First-principles data

Task: estimate the r2SCAN on HSE06 geometries result for a tantalum interstitial (Ta_i) in beta-trisilicon tetranitride (P63/m, hexagonal) (charge +1, spin 1, about S6 symmetry, nucleus: N with 3 Si at 1.76 to 1.77 Å and 1 Ta at 2.41 Å, 2.41 Å from the atom with the most spin, mean of 6 alike) (remark: in a test radical the isotropic part was over 25% off the all-electron value).
Answer: ¹⁴N isotropic hyperfine coupling constant 0.09 MHz and ¹⁴N dipolar HFCC A_dip (A∥ = A_iso + 2A_dip) -0.12 MHz